DFT results

According to r²SCAN, Zr4RhZn [No. 123] has a Zr phonon band center of 155 1/cm, a Rh phonon band center of 91 1/cm and a Zn phonon band center of 130 1/cm.
At the r²SCAN+rVV10 level, In2TeSe4 [I4/m] shows an In phonon band center of 120 1/cm, a Te phonon band center of 93 1/cm and a Se phonon band center of 138 1/cm.
According to r²SCAN+U+rVV10, NiBr2 [R-3m] has a Ni phonon band center of 165 1/cm and a Br phonon band center of 128 1/cm.
At the r²SCAN+rVV10 level, alpha-ZnC2O4·2H2O shows a Zn phonon band center of 169 1/cm, a H phonon band center of 1703 1/cm, a C phonon band center of 968 1/cm and an O phonon band center of 486 1/cm.
At the r²SCAN level, CaSc3(BO3)4 [No. 155] shows a Ca phonon band center of 155 1/cm, a Sc phonon band center of 242 1/cm, a B phonon band center of 849 1/cm and an O phonon band center of 467 1/cm.
According to r²SCAN, LiMnAs [No. 129] has a Li phonon band center of 302 1/cm, a Mn phonon band center of 168 1/cm and an As phonon band center of 155 1/cm.
At the r²SCAN level, Sr3Cu2Fe2O5Se2 [No. 139] shows a Sr phonon band center of 128 1/cm, a Cu phonon band center of 95 1/cm, a Fe phonon band center of 252 1/cm, an O phonon band center of 365 1/cm and a Se phonon band center of 146 1/cm.
According to r²SCAN, L12 HfAl3 has a Hf phonon band center of 122 1/cm and an Al phonon band center of 263 1/cm.
At the r²SCAN level, GeV4Se4S4 [No. 216] shows an average phonon wavenumber of 214 1/cm, a Debye characteristic temperature from the first moment of the phonon spectrum of 411 K, a width of the largest phonon bandgap of 40 1/cm, an E_ZPE of 39.8 meV/atom and a specific heat at constant volume at 298 K of 0.406 kJ/(kg K).
At the r²SCAN level, NiTe2 [Pa-3] shows an average phonon wavenumber of 122 1/cm, a Debye characteristic temperature from the first moment of the phonon spectrum of 234 K, a width of the largest phonon bandgap of 0 1/cm, an E_ZPE of 22.7 meV/atom and a specific heat at constant volume at 298 K of 0.231 kJ/(kg K).
According to r²SCAN+U, Fe2Pt2O7 [No. 227] has a Fe phonon band center of 177 1/cm, a Pt phonon band center of 215 1/cm and an O phonon band center of 500 1/cm.
At the r²SCAN level, alpha-MnAs shows a Mn phonon band center of 174 1/cm and an As phonon band center of 151 1/cm.
At the r²SCAN level, Ag3SeO3F3 [R3] shows an Ag phonon band center of 80 1/cm, a Se phonon band center of 283 1/cm, an O phonon band center of 399 1/cm and a F phonon band center of 226 1/cm.
According to r²SCAN, Cs2Li2TiO4 [No. 2] has a Cs phonon band center of 69 1/cm, a Li phonon band center of 415 1/cm, a Ti phonon band center of 376 1/cm and an O phonon band center of 370 1/cm.
According to r²SCAN+rVV10, CdIn2SnAs4 [I-42m] has a Cd phonon band center of 100 1/cm, an In phonon band center of 119 1/cm, a Sn phonon band center of 135 1/cm and an As phonon band center of 171 1/cm.
At the r²SCAN+U level, ZnCoCr4O8 [No. 216] shows a Zn phonon band center of 191 1/cm, a Co phonon band center of 216 1/cm, a Cr phonon band center of 325 1/cm and an O phonon band center of 494 1/cm.
At the r²SCAN level, YSc(BO3)2 [No. 148] shows an Y phonon band center of 169 1/cm, a Sc phonon band center of 278 1/cm, a B phonon band center of 895 1/cm and an O phonon band center of 493 1/cm.
According to r²SCAN, PtS [No. 84] has a Pt phonon band center of 128 1/cm and a S phonon band center of 359 1/cm.
At the r²SCAN level, Sr2CuO2F2 [No. 139] shows an average phonon wavenumber of 245 1/cm, a Debye characteristic temperature from the first moment of the phonon spectrum of 470 K, a width of the largest phonon bandgap of 0 1/cm, an E_ZPE of 45.6 meV/atom and a specific heat at constant volume at 298 K of 0.497 kJ/(kg K).
At the r²SCAN level, Ca2RhTiO6 [No. 14] shows an average phonon wavenumber of 334 1/cm, a Debye characteristic temperature from the first moment of the phonon spectrum of 641 K, a width of the largest phonon bandgap of 162 1/cm, an E_ZPE of 62.2 meV/atom and a specific heat at constant volume at 298 K of 0.605 kJ/(kg K).
At the r²SCAN level, CsSn [No. 218] shows a Cs phonon band center of 46 1/cm and a Sn phonon band center of 90 1/cm.
According to r²SCAN, K2NiF4-type Rb2MgF4 [I4/mmm] has a Rb phonon band center of 97 1/cm, a Mg phonon band center of 339 1/cm and a F phonon band center of 252 1/cm.
At the r²SCAN+rVV10 level, BaSr4Te5 [I4/mmm] shows a Ba phonon band center of 93 1/cm, a Sr phonon band center of 101 1/cm and a Te phonon band center of 88 1/cm.
According to r²SCAN+U, CoGeTeO6 [No. 163] has a Co phonon band center of 178 1/cm, a Ge phonon band center of 284 1/cm, a Te phonon band center of 262 1/cm and an O phonon band center of 500 1/cm.